Computed values

intermetallic Ta3Al (Cmcm), (001)-oriented surface, 9.3 Å thick film by optB88-vdW -> D(E) averaged from about 0.2 eV below to about 0.2 eV above EF 0.822 states/eV per atom
BaLaFeO4 (I4mm), (100) surface, 9.4 Å film by HSE -> net magnetic moment μ 0.7 μB/atom
intermetallic Ta2Pd3 (I4/mmm) by GGA-PBEsol (remark: without LO-TO splitting) -> highest-frequency Γ mode without LO–TO splitting 202 cm⁻¹
In5PAs4 (Imm2), (100)-oriented surface, 4.3 Å thick film by MS0 -> ionisation energy 5.3 eV
PdSbF6 (Fm-3m), (001)-oriented surface, 8.3 Å thick film by HSE -> work function Φ 6.6 eV
intermetallic Ca2LaAl9 (R-3m), Sr_Ca, 1-in-8 replacement by GGA-PBEsol -> substitution energy E_sub 0.2 eV
intermetallic AuAg3 (C2/m), (010)-oriented surface, 8.6 Å thick film by r2SCAN+D3(BJ) -> D(E) averaged from about 0.2 eV below to about 0.2 eV above EF 0.289 states/eV per atom
Ta2Ge (tantalum germanide) (I4/mcm), (101)-oriented surface, 8.0 Å thick film by GGA-PBEsol -> work function Φ 4.1 eV